Crystal & Functional & Remark & Result \\
\hline
AlAs/Zn$_{0.75}$Mg$_{0.25}$S$_{0.1875}$Se$_{0.8125}$ heterostructure, (110) orientation, at the in-plane lattice constant of Ge & HSE06 + SOC & - & E$_{v}$(first layer) - E$_{v}$(second layer) 0.864 eV; theoretical E$_{g}$(first layer) 1.967 eV; theoretical E$_{g}$(second layer) 2.679 eV \\
KSb$_{0.75}$Ta$_{0.25}$O$_{3}$/PbGe$_{0.75}$Ti$_{0.25}$O$_{3}$ heterostructure, (001) orientation, at the in-plane lattice constant of LSAT & a dielectric-dependent hybrid + SOC & - & E$_{v}$(first layer) - E$_{v}$(second layer) -1.645 eV; theoretical E$_{g}$(first layer) 3.871 eV; theoretical E$_{g}$(second layer) 2.773 eV \\
AgTaO$_{3}$/K$_{0.5}$Ag$_{0.5}$Ta$_{0.75}$Nb$_{0.25}$O$_{3}$ heterostructure, (001) orientation, at the in-plane lattice constant of SrTiO$_{3}$ & a dielectric-dependent hybrid + SOC & - & E$_{v}$(first layer) - E$_{v}$(second layer) 0.225 eV; theoretical E$_{g}$(first layer) 3.285 eV; theoretical E$_{g}$(second layer) 3.162 eV \\
Al0.125Ga0.875N/Al0.375Ga0.625N on AlN(0001) & HSE06 + SOC & this method failed a lab check: barrier for holes & E$_{v}$(first layer) - E$_{v}$(second layer) 0.237 eV \\
ZnO/Mg$_{0.0625}$Cd$_{0.0625}$Zn$_{0.875}$O heterostructure, (0001) orientation, at the in-plane lattice constant of ZnO & HSE06 + SOC & this method failed a lab check: barrier for holes & E$_{v}$(first layer) - E$_{v}$(second layer) 0.010 eV \\
PbTi$_{0.5}$Hf$_{0.5}$O$_{3}$/BaSnO$_{3}$ heterostructure, (001) orientation, at the in-plane lattice constant of NdScO$_{3}$ & a dielectric-dependent hybrid + SOC & - & E$_{v}$(first layer) - E$_{v}$(second layer) 1.476 eV; theoretical E$_{g}$(first layer) 3.284 eV; theoretical E$_{g}$(second layer) 3.632 eV \\
PbTi0.75Hf0.25O3/KSb0.75Ta0.25O3 heterostructure, (001) orientation, at the in-plane lattice constant of PbTi0.75Hf0.25O3 & a dielectric-dependent hybrid + SOC & - & E$_{v}$(first layer) - E$_{v}$(second layer) 1.505 eV; theoretical E$_{g}$(first layer) 2.509 eV; theoretical E$_{g}$(second layer) 3.073 eV \\
Ag0.5Na0.5NbO3/LaAlO3 heterostructure, (001) orientation, at the in-plane lattice constant of Ag0.5Na0.5NbO3 & a dielectric-dependent hybrid + SOC & - & E$_{v}$(first layer) - E$_{v}$(second layer) 0.636 eV; theoretical E$_{g}$(first layer) 2.486 eV; theoretical E$_{g}$(second layer) 5.332 eV \\
Cd$_{0.6875}$Zn$_{0.3125}$Se/GaSb$_{0.8125}$P$_{0.1875}$ heterostructure, (110) orientation, at the in-plane lattice constant of InAs & HSE06 + SOC & - & E$_{v}$(first layer) - E$_{v}$(second layer) -1.392 eV; theoretical E$_{g}$(first layer) 1.425 eV; theoretical E$_{g}$(second layer) 0.427 eV \\
KTaO3/BaTiO3 on BaTiO3(001) & a dielectric-dependent hybrid + SOC & - & E$_{v}$(first layer) - E$_{v}$(second layer) -0.413 eV; theoretical E$_{g}$(first layer) 3.768 eV; theoretical E$_{g}$(second layer) 3.187 eV \\
CaTiO$_{3}$/YAlO$_{3}$ heterostructure, (001) orientation, at the in-plane lattice constant of YAlO$_{3}$ & a dielectric-dependent hybrid + SOC & - & E$_{v}$(first layer) - E$_{v}$(second layer) 0.478 eV; theoretical E$_{g}$(first layer) 3.901 eV; theoretical E$_{g}$(second layer) 8.063 eV \\
KNbO3/Ba0.5Pb0.5Sn0.25Ti0.75O3 on PbTiO3(001) & a dielectric-dependent hybrid + SOC & - & E$_{v}$(first layer) - E$_{v}$(second layer) -0.628 eV; theoretical E$_{g}$(first layer) 2.958 eV; theoretical E$_{g}$(second layer) 2.797 eV \\
BaZrO$_{3}$/BaTi$_{0.5}$Hf$_{0.5}$O$_{3}$ heterostructure, (001) orientation, at the in-plane lattice constant of BaZrO$_{3}$ & a dielectric-dependent hybrid + SOC & - & E$_{v}$(first layer) - E$_{v}$(second layer) -0.364 eV; theoretical E$_{g}$(first layer) 5.163 eV; theoretical E$_{g}$(second layer) 3.993 eV \\
Pb0.5Ba0.5TiO3/Sr0.5Ca0.5Zr0.25Sn0.75O3 heterostructure, (001) orientation, at the in-plane lattice constant of Pb0.5Ba0.5TiO3 & a dielectric-dependent hybrid + SOC & - & E$_{v}$(first layer) - E$_{v}$(second layer) 1.605 eV; theoretical E$_{g}$(first layer) 2.553 eV; theoretical E$_{g}$(second layer) 5.686 eV \\
In$_{0.1875}$Al$_{0.625}$Ga$_{0.1875}$As/MgTe$_{0.125}$S$_{0.875}$ heterostructure, (110) orientation, at the in-plane lattice constant of In$_{0.5}$Ga$_{0.5}$P & HSE06 + SOC & - & E$_{v}$(first layer) - E$_{v}$(second layer) 1.458 eV; theoretical E$_{g}$(first layer) 1.768 eV; theoretical E$_{g}$(second layer) 3.444 eV \\
YScO$_{3}$/AgTaO$_{3}$ heterostructure, (001) orientation, at the in-plane lattice constant of SrTiO$_{3}$ & a dielectric-dependent hybrid + SOC & - & E$_{v}$(first layer) - E$_{v}$(second layer) -0.691 eV; theoretical E$_{g}$(first layer) 6.835 eV; theoretical E$_{g}$(second layer) 3.285 eV \\
Ge/AlP$_{0.1875}$As$_{0.8125}$ heterostructure, (110) orientation, at the in-plane lattice constant of GaAs & HSE06 + SOC & - & E$_{v}$(first layer) - E$_{v}$(second layer) 1.338 eV; theoretical E$_{g}$(first layer) 0.711 eV; theoretical E$_{g}$(second layer) 1.986 eV \\
KNbO$_{3}$/BiGaO$_{3}$ heterostructure, (001) orientation, at the in-plane lattice constant of PbTiO$_{3}$ & a dielectric-dependent hybrid + SOC & - & E$_{v}$(first layer) - E$_{v}$(second layer) -0.706 eV; theoretical E$_{g}$(first layer) 2.958 eV; theoretical E$_{g}$(second layer) 3.101 eV \\
AlN/Ga$_{0.3125}$Al$_{0.6875}$N heterostructure, (0001) orientation, at the in-plane lattice constant of AlN & HSE06 + SOC & this method failed a lab check: barrier for holes & E$_{v}$(first layer) - E$_{v}$(second layer) -0.277 eV \\
PbSn$_{0.75}$Hf$_{0.25}$O$_{3}$/BaGe$_{0.75}$Ti$_{0.25}$O$_{3}$ heterostructure, (001) orientation, at the in-plane lattice constant of GdScO$_{3}$ & a dielectric-dependent hybrid + SOC & - & E$_{v}$(first layer) - E$_{v}$(second layer) 0.536 eV; theoretical E$_{g}$(first layer) 3.287 eV; theoretical E$_{g}$(second layer) 3.167 eV \\
Sr$_{0.5}$Ba$_{0.5}$GeO$_{3}$/YGaO$_{3}$ heterostructure, (001) orientation, at the in-plane lattice constant of SrTiO$_{3}$ & a dielectric-dependent hybrid + SOC & - & E$_{v}$(first layer) - E$_{v}$(second layer) 0.322 eV; theoretical E$_{g}$(first layer) 1.416 eV; theoretical E$_{g}$(second layer) 5.972 eV \\
CaZr0.75Sn0.25O3/SrHfO3 on CaZr0.75Sn0.25O3(001) & a dielectric-dependent hybrid + SOC & - & E$_{v}$(first layer) - E$_{v}$(second layer) -0.051 eV; theoretical E$_{g}$(first layer) 6.486 eV; theoretical E$_{g}$(second layer) 6.318 eV \\
K$_{0.5}$Na$_{0.5}$Ta$_{0.5}$Nb$_{0.5}$O$_{3}$/LaGaO$_{3}$ heterostructure, (001) orientation, at the in-plane lattice constant of SrTiO$_{3}$ & a dielectric-dependent hybrid + SOC & - & E$_{v}$(first layer) - E$_{v}$(second layer) -0.027 eV; theoretical E$_{g}$(first layer) 3.525 eV; theoretical E$_{g}$(second layer) 5.777 eV \\
LaAlO$_{3}$/YAlO$_{3}$ heterostructure, (001) orientation, at the in-plane lattice constant of LaAlO$_{3}$ & a dielectric-dependent hybrid + SOC & - & E$_{v}$(first layer) - E$_{v}$(second layer) 0.252 eV; theoretical E$_{g}$(first layer) 5.680 eV; theoretical E$_{g}$(second layer) 7.878 eV \\